formula; system; theory; remark; result
Re6 cluster adsorbed on clean GaAs(110); most stable structure that is 3D or stands on the surface; r2SCAN+rVV10; may include a change of the surface itself; "minimum Re–Re distance within the cluster 2.42 Å; shortest distance to a surface As atom 2.52 Å; total Bader charge of the cluster 0.64 e; sum of the Hirshfeld spin moments of the cluster atoms 1.4 μB; adhesion energy of the cluster to the support, without cluster relaxation energy (positive = attractive) 9.84 eV"
Re5 cluster adsorbed on clean GaN(10-10); lowest-energy structure lying parallel to the surface; r2SCAN+rVV10; -; "minimum Re–Re distance within the cluster 2.17 Å; shortest distance to a surface N atom 1.93 Å; total Bader charge of the cluster 1.38 e; sum of the Hirshfeld spin moments of the cluster atoms 0.5 μB; adhesion energy of the cluster to the support, without cluster relaxation energy (positive = attractive) 12.92 eV"